Simulation summary

crystal  space group  case  functional  remark  result
ordered K1.5Rb0.5CdCl2Br2  Amm2, no. 38  -  MS1  doubtful: the cell and its end members may not have kept one structure  energy of mixing from Rb2CdCl2Br2 and K2CdCl2Br2 in the I4/mmm structure 0.888 meV/atom
NiAu  P4/nmm  (001) surface, 6.9 Å film  DFT-LDA  -  density of states within about 0.2 eV of the Fermi level 1.169 states/eV per atom; spin polarisation near the Fermi level -65.44 %; largest spin moment on one atom 0.552 μB; magnetocrystalline anisotropy (positive for an easy axis) 0.347 meV/atom; magnetocrystalline anisotropy per area of the film (positive for an easy axis) 2.845 mJ/m²; orbital moment of the most magnetic element 0.053 μB
SrMg2As2 (11-20) surface  P-3m1, no. 164  slab thickness = 17.6 Å  GGA-PBEsol  -  electron affinity 3.0 eV
Mg3MnN3  Cmcm, no. 63  neutral Mn vacancy, 28-atom supercell, elemental reference states  HSE06 hybrid DFT  -  defect formation energy 5.3 eV
ScZrCoSi2  C2/m  (010) surface, 7.7 Å film  r2SCAN meta-GGA  -  mean distance to the nearest neighbour 2.414 Å; distance between the film's outermost nuclei 6.461 Å; shortest distance between two atoms 2.152 Å
ZrTi6Sb6  P6/mmm  (10-11) surface, 8.6 Å film  HSE06 hybrid DFT  -  density of states within about 0.2 eV of the Fermi level 0.571 states/eV per atom
SrPdZnGa2 (100) surface  I-4m2, no. 119  slab thickness = 8.7 Å  HISS  doubtful  density of states within about 0.2 eV of the Fermi level 0.496 states/eV per atom
MnZnSnSe4  Imma, no. 74  Li substituting for Zn, 1 of 4 replaced  HSE06 hybrid DFT  -  net spin moment of the cell 18.51 μB; largest spin moment on one atom 4.491 μB
Ag3BrI2  Cm, no. 8  neutral O in an interstitial position, 30-atom supercell, elemental reference states  mBEEF  doubtful: it includes the strain energy of another functional's geometry  defect formation energy 0.8 eV
ordered Cd0.25Zn0.75Te  P-4m2, no. 115  -  r2SCAN meta-GGA  -  lattice constant a 4.388 Å; lattice constant c 12.52 Å
ZnReF6  R-3  (11-20) surface, 10.3 Å film  r2SCAN meta-GGA  -  surface energy 0.8 J/m2
YbAl3B4O12  R32  neutral Al vacancy, 40-atom cell  r2SCAN meta-GGA  4f levels left out; 4f moments left out  net spin moment of the cell 3 μB; largest spin moment on one atom 0.413 μB
MgMnO2  C2/m, no. 12  neutral Li in an interstitial position, 32-atom supercell, elemental reference states  r2SCAN meta-GGA  -  defect formation energy 3.5 eV
MnNi4Ge6  I-42m  -  GGA-PBEsol  -  energy of formation -0.1 eV/atom
YSc2In2N5  R3m, no. 160  -  GGA-PBEsol  -  energy of formation -1.1 eV/atom
ordered Mg0.25Cd0.125Zn0.625O  P3m1, no. 156  neutral Cd-on-Zn antisite (site 3 of 5), 64-atom supercell, elemental reference states  DFT-LDA  doubtful: it includes the strain energy of another functional's geometry  defect formation energy 1.0 eV